First-principles data

According to ωB97X-D3(BJ), the gas-phase abstraction TiI4 + SiCl3 → TiI3 + SiCl3I has a reaction entropy ΔS$_{r}$ (298 K, 1 bar) of 14.5 J/(mol K) and a zero-point vibrational energy contribution to the heat of reaction of 1.1 kJ/mol.
At the ωB97X-D3(BJ) level, the gas-phase reaction of MoCl$_{4}$ with CH$_{3}$CH(CH$_{3}$)OH to form Mo(CH$_{3}$CH(CH$_{3}$)O)Cl$_{3}$ by proton transfer and HCl elimination shows a reaction entropy ΔS$_{r}$ (298 K, 1 bar) of -16.0 J/(mol K) and a zero-point vibrational energy contribution to the heat of reaction of -10.6 kJ/mol.
According to ωB97X-D3(BJ), the gas-phase formation of Zn(CH$_{3}$O)(CH$_{3}$) and CH$_{4}$ from Zn(CH$_{3}$)$_{2}$ and CH$_{3}$OH by protonolysis has a reaction entropy ΔS$_{r}$ (298 K, 1 bar) of -7.5 J/(mol K) and a zero-point vibrational energy contribution to the heat of reaction of -0.7 kJ/mol.
At the ωB97X-D3(BJ) level, the gas-phase reaction Ru(C2H5)Cp(CO) + SiH3OH → RuH(OSiH3)(C2H5)Cp(CO) (second reactant: a molecular model of a lone silanol, in its smallest model; surface modeled: silica) (remark: a species has a lower, rearranged form) shows a reaction entropy ΔS$_{r}$ (298 K, 1 bar) of -176.6 J/(mol K) and a zero-point vibrational energy contribution to the heat of reaction of 5.8 kJ/mol.
At the ωB97X-D3(BJ) level, the gas-phase reaction Al(CH3)3 + SiH(OSiH3)3 → Al(Si(OSiH3)3)(CH3)2 + CH4 (second reactant: a molecular model of a hydride; surface modeled: silica) (remark: the new group bends back onto the metal, which a surface may not allow) shows a reaction entropy ΔS$_{r}$ (298 K, 1 bar) of -30.0 J/(mol K) and a zero-point vibrational energy contribution to the heat of reaction of 5.1 kJ/mol.
At the ωB97X-D3(BJ) level, the gas-phase protolysis Ni(CH2CHCH2)Cp + HI → NiCpI + CH3CHCH2 shows a reaction entropy ΔS$_{r}$ (298 K, 1 bar) of 44.2 J/(mol K) and a zero-point vibrational energy contribution to the heat of reaction of 10.1 kJ/mol.
At the ωB97X-D3(BJ) level, the exchange reaction Ta(CH$_{3}$)$_{3}$Cl$_{2}$(g) + AlH$_{3}$(g) → TaH(CH$_{3}$)$_{3}$Cl(g) + AlH$_{2}$Cl(g) shows a reaction entropy ΔS$_{r}$ (298 K, 1 bar) of 20.8 J/(mol K) and a zero-point vibrational energy contribution to the heat of reaction of 5.2 kJ/mol.
At the ωB97X-D3(BJ) level, the MoO$_{2}$Cl + HCl abstraction channel of the gas-phase H + MoO$_{2}$Cl$_{2}$ reaction shows a reaction entropy ΔS$_{r}$ (298 K, 1 bar) of 55.9 J/(mol K) and a zero-point vibrational energy contribution to the heat of reaction of 11.6 kJ/mol.
At the ωB97X-D3(BJ) level, the gas-phase ligand exchange TiF4 + Al(CH3)2Cl → TiClF3 + Al(CH3)2F shows a reaction entropy ΔS$_{r}$ (298 K, 1 bar) of 13.9 J/(mol K) and a zero-point vibrational energy contribution to the heat of reaction of -0.2 kJ/mol.
According to ωB97X-D3(BJ), the gas-phase ligand exchange Al(CH3CH(CH3)O)(CH3)2 + AlH3 → AlH(CH3CH(CH3)O)(CH3) + AlH2(CH3) has a reaction entropy ΔS$_{r}$ (298 K, 1 bar) of 9.7 J/(mol K) and a zero-point vibrational energy contribution to the heat of reaction of 1.7 kJ/mol.
According to ωB97X-D3(BJ), the formation of RhH2Cl(PF3)2 from RhCl(PF3)2 and H2 by gas-phase oxidative addition has a reaction entropy ΔS$_{r}$ (298 K, 1 bar) of -115.1 J/(mol K) and a zero-point vibrational energy contribution to the heat of reaction of 13.3 kJ/mol.
At the ωB97X-D3(BJ) level, the gas-phase oxidative addition Ir(EtCp) + HI → IrH(EtCp)I shows a reaction entropy ΔS$_{r}$ (298 K, 1 bar) of -167.6 J/(mol K) and a zero-point vibrational energy contribution to the heat of reaction of 14.3 kJ/mol.
According to ωB97X-D3(BJ), the gas-phase ligand exchange Al(CH3)2Cl + AlI3 → Al(CH3)ClI + Al(CH3)I2 has a reaction entropy ΔS$_{r}$ (298 K, 1 bar) of 30.7 J/(mol K) and a zero-point vibrational energy contribution to the heat of reaction of 0.8 kJ/mol.
According to ωB97X-D3(BJ), the gas-phase reaction WCl5 + Si(NH2)4 → W(NH2)Cl4 + SiCl(NH2)3 (second reactant: a molecular model of an amino group; surface modeled: silicon nitride) has a reaction entropy ΔS$_{r}$ (298 K, 1 bar) of 21.7 J/(mol K) and a zero-point vibrational energy contribution to the heat of reaction of 0.9 kJ/mol.
According to ωB97X-D3(BJ), the gas-phase reaction CH3C(O)OH + Si(NH2)(OSiH3)3 → NH3 + Si(OSiH3)3(OC(O)(CH3)) (second reactant: a molecular model of an amino group on oxide; surface modeled: silicon oxynitride) has a reaction entropy ΔS$_{r}$ (298 K, 1 bar) of -46.2 J/(mol K) and a zero-point vibrational energy contribution to the heat of reaction of -1.1 kJ/mol.
According to ωB97X-D3(BJ), the gas-phase silylation Pt(MeCp)(CH3)3 + SiH4 → Pt(SiH3)(CH3)3 + MeCpH (MeCpH: 1-methylcyclopentadiene) (remark: a species has a lower, rearranged form) has a reaction entropy ΔS$_{r}$ (298 K, 1 bar) of 50.8 J/(mol K) and a zero-point vibrational energy contribution to the heat of reaction of 4.2 kJ/mol.